{"formula": "HfSn₂SiO₈", "sg": "I4̄m2", "case": "neutral hafnium vacancy, 48 atoms per supercell, pure elements as reference", "xc": "r2SCAN-L", "remark": "doubtful: it includes the strain energy of another functional's geometry", "formation energy E_f [eV]": 17.12}
{"formula": "La4Cu4O4SSe3", "sg": "P4mm", "case": "neutral O vacancy, 32-atom cell, from the pure elements", "xc": "r²SCAN", "formation energy E_f [eV]": 6.60}
{"formula": "CrPO₅", "sg": "Cc", "case": "neutral phosphorus antisite on the chromium site, 28 atoms per supercell, pure elements as reference", "xc": "HSE", "formation energy E_f [eV]": 0.60}
{"formula": "Ta₅W₄Pd", "sg": "P4/mmm", "case": "neutral tungsten vacancy (8-fold site), 40 atoms per supercell, pure elements as reference", "xc": "r2SCAN+SOC", "remark": "doubtful: it includes the strain energy of another functional's geometry", "formation energy E_f [eV]": 3.41}
{"formula": "Ti4ZnGe7", "sg": "I-4m2", "case": "neutral Ge-on-Ti antisite (10-fold site), 48-atom cell, from the pure elements", "xc": "HSE", "remark": "doubtful: it includes the strain energy of another functional's geometry", "formation energy E_f [eV]": 4.12}
{"formula": "Co₃Cu₂", "sg": "Cm", "case": "neutral interstitial nitrogen, in the copper-rich limit, using a cell of 30 atoms", "xc": "HSE", "remark": "doubtful: it includes the strain energy of another functional's geometry", "formation energy E_f [eV]": 0.93}
{"formula": "Y₄Se₃S", "sg": "Pm3̄m", "case": "neutral sulfur antisite on the selenium site, 32 atoms per supercell, pure elements as reference", "xc": "HSE", "remark": "doubtful: it includes the strain energy of another functional's geometry", "formation energy E_f [eV]": -0.47}
{"formula": "K₂Li₂SeTe", "sg": "P4mm", "case": "neutral selenium antisite on the tellurium site, 48 atoms per supercell, pure elements as reference", "xc": "HSE", "formation energy E_f [eV]": -0.41}
{"formula": "Zn₂SSe", "sg": "Pm", "case": "neutral zinc vacancy (site 2 of 6), 24 atoms per supercell, pure elements as reference", "xc": "r²SCAN", "formation energy E_f [eV]": 4.11}
{"formula": "Th₇Te₁₂", "sg": "P6̄", "case": "neutral tellurium vacancy (site 3 of 4), in the tellurium-rich limit, using a cell of 38 atoms", "xc": "HSE", "remark": "doubtful: it includes the strain energy of another functional's geometry", "formation energy E_f [eV]": 3.21}
{"formula": "Y₃O", "sg": "P6₃22", "case": "neutral oxygen vacancy, in the yttrium-rich limit, using a cell of 24 atoms", "xc": "LDA", "remark": "doubtful: it includes the strain energy of another functional's geometry", "formation energy E_f [eV]": -0.08}
{"formula": "AgCu8In3", "sg": "P3m1", "case": "neutral In vacancy (next to 12 Cu and 4 In), 36-atom cell, from the pure elements", "xc": "PET-OMAD-S (machine-learned potential)", "formation energy E_f [eV]": 1.14}